Calculated properties

compound; symmetry; system; theory; result
Ge3SiTa2; Cm; -; r2SCAN; "ρ 10.72 g cm⁻³; ⟨dNN⟩ 2.726 angstrom; lattice parameter a 9.025 angstrom; b-axis lattice constant 3.350 angstrom; length of lattice vector c 6.709 angstrom; lattice angle β of the conventional cell 111.8 °"
Ba3O4Sr; Pm-3m; +1.5% shear deformation between [110] and [001]; rigid-ion Morse (force field); "energy relative to the unstrained structure 0.267 meV/atom; σ_shear 0.286 GPa"
ZnSnN2; I-42d; on the lattice of ZnTiN2; r2SCAN; calculated lowest direct bandgap 0.689 eV
BaLa3Pd; I4mm; -; r2SCAN+D3(BJ)-ATM; V/N 38.3 A^3/atom